Q: What does r2SCAN+rVV10 give for Zn-Sn codoped zincblende AlN with 25% and 25% of the cations replaced, respectively (0 GPa, Al₂₄Zn₁₂Sn₁₂N₄₈ quasirandom supercell, single configuration) (remark: not checked against measurements)?
A: The energy relative to the wurtzite phase is 3.7 meV per formula unit.

Q: What does DFT (LDA) give for Be-Ti codoped zincblende AlN with 16.7% and 16.7% of the cations replaced, respectively (0 GPa, Al₃₂Be₈Ti₈N₄₈ quasirandom supercell, single configuration) (remark: not checked against measurements)?
A: The energy relative to the wurtzite phase is 42.4 meV per formula unit.

Task: estimate the r2SCAN+rVV10 result for zincblende AlN with 4.17% Fe cation substitution (0 GPa, Al₄₆Fe₂N₄₈ quasirandom supercell, single configuration) (remark: not checked against measurements).
Answer: energy relative to the wurtzite phase 44.6 meV per formula unit

Task: estimate the HSE06 on r2SCAN+rVV10 geometries result for ZnO:Na,Ga (4.17 and 4.17 cat%, respectively), layered hexagonal structure with the layers fixed flat (0 GPa, Zn₄₄Na₂Ga₂O₄₈ quasirandom supercell, single configuration) (remark: not checked against measurements).
Answer: energy relative to the wurtzite phase 120.5 meV per formula unit